DFT results

Crystal	Symmetry	Functional	Result
Hf5Co2Au	I4/mcm	r²SCAN	unscreened plasma energy of free electrons 2.59 eV; least unscreened plasma energy over polarisations 2.28 eV; lowest plasmon 15.94 eV; plasmonic quality −ε1/ε2 at 633 nm 0.10; sunlight absorbed by an opaque piece 43 %; daylight through a 10 nm film 23 %
ScTi$_4$Rh$_5$	P4/mmm	r²SCAN	wavelength (dip in reflectance) 530 nm; reflectance (dip in reflectance) 42 %
Ba$_3$Au$_2$Zn	P4/mmm	r²SCAN	unscreened plasma energy of free electrons 4.12 eV; least unscreened plasma energy over polarisations 4.06 eV; lowest plasmon 2.97 eV; width of clear window above plasmon 0.00 eV; plasmonic quality −ε1/ε2 at 633 nm 0.50; sunlight absorbed by an opaque piece 42 %
Mg$_4$AuBi	Pmc2$_1$	r²SCAN	interband ε2 (3 eV) 15; interband ε2 (5 eV) 4.2